PBE gives a nanosheet of MgP$_2$SnS$_6$ a mean distance to the nearest neighbour of 2.202 Å, a height between the outermost atoms of 3.385 Å, a lattice constant a of 6.405 Å and a mean distance from the Sn site to its 6 nearest neighbours of 2.950 Å.

rev-vdW-DF2 gives PdBr$_2$ in R-3m (in the unit cell of NiBr$_2$) a mean distance to the nearest neighbour of 2.632 Å and a mean distance from the Pd site to its 6 nearest neighbours of 2.632 Å.

r2SCAN predicts that SnTiBa$_2$O$_6$ in P4/mmm (biaxially strained by +2% in the (110) plane, cell otherwise fixed) has a mean distance to the nearest neighbour of 2.202 Å, a shortest distance from Ti to its first shell of neighbours of 1.977 Å and a longest distance from Ti to its first shell of neighbours of 2.080 Å.

PBEsol gives InGa$_5$N$_6$ in P4/mmm (in the unit cell of Sc$_5$InN$_6$) a mean distance to the nearest neighbour of 2.129 Å and a mean distance from the Ga site to its 6 nearest neighbours of 2.234 Å.

PBE predicts that ordered Hf$_{0.25}$Ti$_{0.75}$O$_2$ in Immm (+2% strain along the [010] axis, no transverse cell relaxation) has a mean distance to the nearest neighbour of 1.973 Å, a shortest distance from Hf to its first shell of neighbours of 2.074 Å and a longest distance from Hf to its first shell of neighbours of 2.123 Å.

PBEsol gives SnTe in R3m (remark: doubtful: the cell may not be fully relaxed) a mean distance to the nearest neighbour of 3.129 Å.

PBE+D3(BJ) predicts that AuGaCl4 in C2/m (on the lattice of AuAlCl4) has a mean distance to the nearest neighbour of 2.439 Å and a mean distance from the Ga site to its 6 nearest neighbours of 2.398 Å.

PBEsol gives a sheet of ZnSnO2 a mean distance to the nearest neighbour of 2.050 Å, a height between the outermost atoms of 1.561 Å, a lattice constant a of 3.876 Å and a mean distance from the Zn site to its 4 nearest neighbours of 1.987 Å.

PBEsol gives TaSi$_3$C$_4$ in P3m1 (+1.6% strain along the [11-20] axis, no transverse cell relaxation) a mean distance to the nearest neighbour of 1.933 Å, a shortest distance from Si to its first shell of neighbours of 1.898 Å and a longest distance from Si to its first shell of neighbours of 1.928 Å.

r2SCAN gives CdSrPF in P4/nmm (in the unit cell of BaCdPF) a mean distance to the nearest neighbour of 2.653 Å and a mean distance from the Sr site to its 4 nearest neighbours of 2.564 Å.

PBE gives Al$_4$Ga$_3$P$_4$As$_3$ in Cm (in the unit cell of In$_3$Al$_4$P$_4$As$_3$) a mean distance to the nearest neighbour of 2.487 Å and a mean distance from the Ga site to its 4 nearest neighbours of 2.509 Å.

PBEsol gives monoclinic InGaO3 in C2/m (+1.6% biaxial strain in the (001) plane, other dimensions held) a mean distance to the nearest neighbour of 1.916 Å, a shortest distance from O to its first shell of neighbours of 1.838 Å and a longest distance from O to its first shell of neighbours of 1.890 Å.